First-principles data

Formula & Space group & Method & Volume [Å³/atom] \\
\hline
KBC2O6 & C2 & r²SCAN & 12.1 \\